First-principles data

rutile-type TiO2 with 2 substitutional Al on the Ti sublattice and 1 vacancy on the O sublattice per 8-formula-unit cell, lowest-energy configuration found, (110) film epitaxially strained to SnO2, space group P1, axes of the ideal rutile cell with a ≤ b by PBEsol (remark: not checked against measurements; the cell is polar, so this may be a frozen ferroelectric's response; undoped rutile TiO2 comes out much too soft; includes local shifts around the defects) → ionic polarization from formal charges 12.0 μC/cm²